{"compound": "a-InGaZnO₄", "system": "Ga atom (bonded to 4 O; 3.35 Å from the defect) at an O vacancy (charge +2; the missing O was bonded to 2 In and 1 Zn; nearest metals In at 1.9 Å, In at 2.3 Å, Zn at 2.4 Å, Ga at 3.4 Å and Ga at 3.5 Å)", "method": "LAK on r2SCAN geometries", "remark": "such values missed their lab check; a learned potential made the glass; includes a lasting rearrangement of the glass", "⁷¹Ga quadrupolar coupling constant C_Q [MHz]": -18.0}